Calculated properties

Crystal  Case  Theory  Remark  Electron affinity [eV]
Bi3SbSe2Te4  sheet, +1.5% biaxial strain in its plane  RPBE  doubtful  4.79
SnBiSbTe4  2D sheet, uniaxially strained in-plane by +3%, normal to a shortest lattice vector  DFT-PBE  -  4.59